First-principles data

- Zn_Si point defect close to the interface of amorphous SiO2 on amorphous InGaZnO4, interface 2, depth 0.5 Å into a-SiO2, 4 oxygen neighbors: TASK (remark: one site in one model; one charge is only metastable; includes a wider rearrangement of the stack; involves a charge at which the stack's own anions bond to each other; not converged with the cell's size; the same calculation in HSE06 missed its lab check) transition level above valence band of amorphous InGaZnO4 (0/-1) -0.25 eV